α-cristobalite SiO₂(101) surface with 4.9 single silanol groups per nm², band of the C-C stretch of CH bonded to two C and Hf (the lower in wavenumber of 2 such; one mode per cell) at the reacting site before the step O-Hf(C5H5)(OH)2* + H2O → O-Hf(OH)3* + CpH (earlier: HfCp(NMe2)3 binds at O-H and loses NMe2 as HNMe2, then H2O replaces the grafted group's NMe2 with OH, releasing HNMe2 (twice)), 1.6 nm² cell
functional: r²SCAN+rVV10
average length of the stretching bonds: 1.417 angstrom
k_∥ (Cartesian, interatomic, along the bond): 28.8 eV/Å²